First-principles data

[rVV10] Be2Sn2P3As (space group C2): enthalpy of formation = -0.2 eV per atom
[rev-vdW-DF2] C6H14N8NiO2 (space group P21/c), at 4 GPa (remark: doubtful): m_h* (harmonic average over directions) = 3.718 m_0